DFT results

Formula	Symmetry	Case	Theory	Remark	Result
Ti2N2Se	P-3m1	on the lattice of Hf2N2Se	PBEsol	-	calculated bandgap energy 0.0 eV
Zr6AgAuZn4	I4/mmm	-	PBEsol	doubtful: the cells may differ in a second way, such as a distortion that only some of them made, so their differences needn't come from the stated change	density of states within about 0.4 eV of the Fermi energy 0.919 states/eV per atom; highest Γ-point phonon frequency of the simulation cell 237.6 cm^-1; enthalpy of mixing ΔH_mix from the P4/mmm end members Zr3AgZn2 and Zr3AuZn2 -4.084 meV atom⁻¹